Computed values

| Formula | Space group | System | Functional | Result |
|---|---|---|---|---|
| SrRhGa | P4/nmm, #129 | (001) biaxial strain, ε = -0.75% | OFR2 | N(E) within ~0.2 eV of EF 0.318 states/eV per atom; elastic strain energy 1.741 meV per atom; mean in-plane stress (negative in compression) -0.883 GPa |
| Pt5Au | P4/mmm, #123 | (001) biaxial strain, ε = -1.2% | DFT-PBEsol | N(E) within ~0.2 eV of EF 1.442 states/eV per atom; mean in-plane stress (negative in compression) -2.777 GPa |
| PbPdPt2O6 | Cmmm, #65 | - | DFT-PBEsol | N(E) within ~0.2 eV of EF 0.441 states/eV per atom; arithmetic mean of the Voigt and Reuss shear moduli 54.81 GPa; polycrystalline Young's modulus (Hill) 150.3 GPa; Poisson's ratio (Voigt–Reuss–Hill average) 0.371; speed of sound (longitudinal, polycrystalline) 4.990 km s⁻¹; vt (polycrystal) 2.258 km s⁻¹ |
| Pt2CuAl3 | P-3m1, #164 | - | DFT-r2SCAN | N(E) within ~0.2 eV of EF 0.205 states/eV per atom; ħω_p (directional average) 6.262 eV; ωp (basal plane) 6.880 eV; c-axis unscreened plasma energy 4.792 eV; bulk resistivity × MFP, directional mean 13.29 10⁻¹⁶ Ω m²; basal-plane ρλ 11.00 10⁻¹⁶ Ω m² |